According to r2SCAN+rVV10, B2H6 adsorbed on single-layer WS2 without a substrate (adsorbed without dissociation, 0.72/nm²) has a closest nonbonded contact between adsorbate H and surface S of 2.95 Å and a largest change in d(B–H) from the free to the adsorbed molecule of 0.003 Å.